{"formula": "the reaction Cu(dmap)2* → Cu(CH3N(CH3)CH2C(CH3)O)(dmap)* + H* on Al-terminated θ-CuAl2(001) precovered with 2.7 CH3CH(CH2)CH3 per nm²", "case": "1.83 nm² cell, dmap: 1-dimethylamino-2-propoxide", "xc": "rev-vdW-DF2", "remark": "this method missed its lab check on clean surfaces' barriers; the surface itself rearranges; the layer rearranges into a higher form than its reference, and a lower one may exist; the search may have missed a lower arrangement of the layer", "transition-state energy relative to the adsorbed reactant [eV]": 1.31}
{"formula": "TaF₅* → TaF₄* + F* over Al-terminated Al₃Ta(110) in the presence of 3.6 CH₃CH(CH₂)CH₃ per nm²", "case": "1.4 nm² surface supercell", "xc": "optB88-vdW//rev-vdW-DF2", "remark": "the same calculation in rev-vdW-DF2 missed its lab check on clean surfaces' barriers; the layer rearranges into a higher form than its reference, and a lower one may exist; an adsorbed state may be short-lived", "transition-state energy relative to the adsorbed reactant [eV]": 0.10}